Simulation summary

PBE with spin-orbit coupling predicts that BaCaBi (I4/mmm) has an inversion energy by PBE (negative if inverted) of 0.16 eV.
PBE with spin-orbit coupling gives Li2InSb (Fm-3m) an inversion energy by PBE (negative if inverted) of -0.60 eV.